First-principles data

We ran DFT-LDA on the (110) surface of LaSc2Al3 in P4/mmm (t_film = 9.8 Å) and found that its density of states within about 0.2 eV of the Fermi level is 0.645 states/eV per atom.